Computed values

* step Rh(CH$_{2}$CHCH$_{2}$)$_{3}$* + O* → Rh(CH$_{2}$CHCH$_{2}$)$_{2}$(CH$_{2}$CHCH)* + OH* on Rh(111) with a preadsorbed O coverage of 10.2 nm⁻², 1.57 nm² cell: rev-vdW-DF2 (remark: this method missed its lab check on clean surfaces' barriers) barrier height from the separately adsorbed reactants 1.61 eV